{"formula": "ScNbS2Se2", "sg": "C2/m, #12", "xc": "PBE+D3(BJ)", "mean spacing of the layers [Å]": 6.041}
{"formula": "Ru", "sg": "Fm-3m", "case": "(001) surface, 7.5 Å film", "xc": "DFT (PBE)", "theoretical band gap [eV]": 0.00, "experimental value": "bulk Ru (phase not stated): band gap 0 eV (a metal, no gap)"}
{"formula": "GeSi2C2Sn", "sg": "P3m1, #156", "case": "neutral missing C atom (next to 1 Si), 24-atom cell", "xc": "DFT (PBEsol)", "largest shift of a host atom [Å]": 0.446}
{"formula": "In4GaSb5", "sg": "R3m, #160", "case": "neutral native Sb interstitial, 30-atom cell, from the pure elements", "xc": "DFT (r2SCAN)", "remark": "doubtful: it includes the strain energy of another functional's geometry", "defect formation energy [eV]": 2.39}
{"formula": "akimotoite (MgSiO3)", "sg": "R-3", "case": "(0001) surface, 9.1 Å film", "xc": "DFT (PBE)", "surface energy [J/m²]": 0.98}
{"formula": "Co3NiSi4", "sg": "P21", "xc": "DFT (PBE)", "volume [Å³ per atom]": 11.0}
{"formula": "Sc2Ge2S5", "sg": "P-3m1, #164", "case": "As incorporated on the S sublattice (next to 3 Ge and 3 Sc), 1 in 20", "xc": "LAK", "theoretical widest gap near the Fermi level [eV]": 1.186, "theoretical gap between filled and empty levels [eV]": 0.000}
{"formula": "(11-20)-oriented Mg2PBr surface", "sg": "R3m, #160", "case": "8.5 Å film", "xc": "SCAN", "remark": "doubtful: it includes the strain energy of another functional's geometry", "surface energy [J/m²]": 0.39}